m-HfO2, Pd replacing Hf, charge +2, spin 1, about C1 symmetry, nucleus: Hf with 7 O at 2.02 to 2.29 Å, 2.29 Å from the atom with the most spin by PBEsol on HSE06 geometries => ∫(ρ↑ − ρ↓) dV over the atom's Voronoi cell -0.015 electrons
4H-SiC (space group #186), F replacing C neighboring vanadium replacing Si, 4H polytype, charge +3, spin 1/2, on the quasi-cubic site of C and the quasi-cubic site of Si, about C1 symmetry, nucleus: Si with 4 C at 1.86 to 1.90 Å, 3.23 Å from the atom with the most spin by r²SCAN on HSE06 geometries => ∫(ρ↑ − ρ↓) dV over the atom's Voronoi cell 0.006 electrons